Task: estimate the WC result for a freestanding sheet of ordered Sn0.5Ge0.5Se2.
Answer: electron affinity 5.54 eV

Q: What does r²SCAN give for a neutral Sc-on-Ni antisite defect in orthorhombic ScNiAlO4 (No. 74) (calculated in a cell of 28 atoms) (remark: not the ground state)?
A: The mean outward shift of the defect site's first shell of neighbours is -0.005 Å and the largest shift of a host atom is 0.131 Å.

Task: estimate the GGA-PBEsol result for a P dopant on a C site (site 1 of 8) in monoclinic Zr3NbSi4C8 (No. 6) (substitution level 1/16).
Answer: substitution energy 0.86 eV

Task: estimate the GGA-PBEsol result for monoclinic In4Ga4As3Sb5 (No. 8).
Answer: bulk modulus 51 GPa

Task: estimate the r²SCAN result for an Al dopant on a Fe site in full-Heusler FeCo2Ga (substitution level 1/8).
Answer: density of states within about 0.4 eV of the Fermi level 0.500 states/eV per atom, spin polarisation near the Fermi level -21.45 %, net spin moment of the cell 36.94 μB and largest spin moment on one atom 2.974 μB

Task: estimate the GGA-PBEsol result for a slab model of the (10-10) surface of Ca2Ag (thickness of about 7 Å, with substitution of the outermost Ca by La).
Answer: mean distance to the nearest neighbour 3.031 Å, height between the outermost atoms 5.414 Å and distance from a replaced site to the nearest atom of the rest of the film 3.076 Å

Q: What does PET-OMat-S (machine-learned potential) give for V2RhPd2 (I4/mmm)?
A: The shear modulus (Hill average) is 82.10 GPa, the Young's modulus (Hill average) is 215.0 GPa, the elastic constant C11 is 348.6 GPa, the elastic constant C12 is 86.08 GPa, the elastic constant C13 is 135.6 GPa and the elastic constant C33 is 282.5 GPa.

Task: estimate the r²SCAN result for monoclinic InGa4Al (No. 12).
Answer: energy of formation 0.11 eV per atom

Task: estimate the r²SCAN result for neutral interstitial N in tetragonal NpSbSe (No. 129) (calculated in a cell of 24 atoms).
Answer: density of states within about 0.4 eV of the Fermi level 0.491 states/eV per atom, spin polarisation near the Fermi level 75.35 %, net spin moment of the cell 30.33 μB and largest spin moment on one atom 3.857 μB

Task: estimate the r²SCAN result for Pt4Pd5Zn (Pmmm).
Answer: energy of formation -0.14 eV per atom

Task: estimate the HSE06+D3 result for a sheet of VSe2 (R3m) (1 layer).
Answer: calculated band gap 1.01 eV

Q: What does r²SCAN give for a neutral vacancy on the Si sublattice (site 2 of 3) in hexagonal ordered Si0.5Ge0.5 (No. 186) (calculated in a cell of 36 atoms) (remark: doubtful)?
A: The net spin moment of the cell is 0.222 μB and the largest spin moment on one atom is 0.048 μB.

Q: What does GGA-PBEsol give for tetragonal YCu4Zn2 (No. 139)?
A: The volume is 14.2 Å³ per atom.

Task: estimate the HSE result for orthorhombic Pb3O4 (No. 55).
Answer: lattice constant a 7.144 Å, lattice constant b 9.944 Å, lattice constant c 3.438 Å, density 9.321 g/cm³, mean distance to the nearest neighbour 2.204 Å and shortest distance between two atoms 2.143 Å
Measurements on Pb3O4 (P42/mbc) find a density of 9.1 g/cm³ (298 K).

Task: estimate the HSE12s result for a Ti dopant on a Sc site in hexagonal Sc2Ni3Zn (No. 194) (substitution level 1/12).
Answer: density of states within about 0.4 eV of the Fermi level 0.499 states/eV per atom

Q: What does GGA-PBEsol give for a (100)-oriented surface of tetragonal Mg2AgAlSe4 (No. 121) (film thickness 5.9 Å)?
A: The electron affinity is 4.41 eV.

Task: estimate the HSE result for a (110)-oriented surface of monoclinic SrSb2 (No. 11) (film thickness 6.4 Å).
Answer: calculated band gap 0.44 eV

Q: What does evGW0@r2SCAN give for a P dopant on an O site (6-fold site) in A-type Y2O3 (No. 164) (substitution level 1/18)?
A: The calculated widest gap near the Fermi level is 2.668 eV and the calculated gap between filled and empty levels is 1.493 eV.
Experiment gives undoped Y2O3 (Ia-3) a band gap of 5.6 eV (approximate value).

Task: estimate the r²SCAN result for a neutral Na-on-Li antisite defect in tetragonal NaLiBa2H6 (No. 123) (calculated in a cell of 40 atoms).
Answer: calculated widest gap near the Fermi level 2.690 eV and calculated gap between filled and empty levels 2.690 eV

Q: What does HSE give for a (110)-oriented surface of cubic MnFeNiGa (No. 216) (film thickness 4.0 Å)?
A: The net moment is 1.96 μB per atom.

Q: What does r²SCAN give for a Hg dopant on an In site (site 2 of 4) in monoclinic In4AlP2As3 (No. 8) (substitution level 1/12)?
A: The lattice constant a is 7.234 Å, the lattice constant b is 4.188 Å, the lattice constant c is 17.43 Å, the mean distance from the doped site to its 4 nearest neighbours is 2.609 Å and the change in volume per atom is -0.197 %.

Q: What does SevenNet-0 (machine-learned potential) give for a (100)-oriented surface of tetragonal SrIrCoSi2 (No. 119) (film thickness 4.0 Å)?
A: The surface energy is 1.18 J/m².

Q: What does rVV10 give for Hf2VS3Se3 (Cm)?
A: The lattice constant a is 18.87 Å, the lattice constant b is 3.621 Å, the lattice constant c is 5.947 Å, the density is 6.056 g/cm³, the mean distance to the nearest neighbour is 2.529 Å and the β of the conventional cell is 90.07 °.

Q: What does HSE give for a neutral vacancy on the K sublattice in tetragonal CsKS (No. 129) (calculated in a cell of 24 atoms) (remark: doubtful: the result may have an error that comes from the set-up or the analysis)?
A: The calculated widest gap near the Fermi level is 3.092 eV.